Calculated properties

Cs2SrCdCl6 in Fm-3m, No. 225
functional: TASK
electron effective mass: 0.61 electron masses

Ca2La2CuAgP4 in Cm, No. 8
functional: r²SCAN+rVV10
formation energy: -1.18 eV per atom

VZnGa2 in P4/mmm, No. 123
functional: MACE-MPA-0 (machine-learned potential)
lowest optical phonon at the zone centre (negative if imaginary): 130.8 cm⁻¹

ZrTi2AgN in P4/mmm, No. 123
functional: PBEsol+DMFT
largest lasting moment of a d shell in the paramagnet: 0.274 μB
largest instantaneous moment of a d shell: 1.612 μB
mass enhancement of the quasiparticles: 1.305

ScAgSe2 in P3m1, No. 156
functional: PET-OMat-S (machine-learned potential)
volume: 24.3 Å³ per atom

HfRu2As2 in I4/mmm, No. 139
functional: r2SCAN
remark: without LO-TO splitting
highest zone-center phonon: 345 cm⁻¹

digallium pentatelluride (Ga2Te5) in C2/m, No. 12
functional: r²SCAN+rVV10
formation energy: -0.28 eV per atom

NaCaSb in F-43m, No. 216
functional: HSE06
calculated band gap: 2.19 eV